## Rb2Ba2CeO5 [No. 5]
DD-r²SCANH with spin-orbit coupling results
theoretical electronic band gap: 5.17 eV